Calculated properties

1. α-cristobalite SiO2(101) with 4.9 single silanols per nm², band of the Si-O stretch of OH bonded to Si and Zn (one mode per cell) at the reacting site after the step Zn-O-H* + Hf(NMe2)4 → Zn-O-Hf(NMe2)3* + HNMe2 (earlier: ZnMe2 binds at O-H and loses Me as CH4, then H2O replaces the grafted group's Me with OH, releasing CH4), 1.6 nm² cell: r2SCAN+rVV10 (remark: not checked against measurements; the product may have lower forms) surface-normal component of the infrared intensity per cell 72 km/mol